First-principles data

| compound | symmetry | case | theory | density of states within about 0.4 eV of the Fermi level [states/eV per atom] |
|---|---|---|---|---|
| TaHf7C6N2 | Cm | neutral missing Hf atom (site 7 of 7), 48-site supercell | r²SCAN+SOC | 0.160 |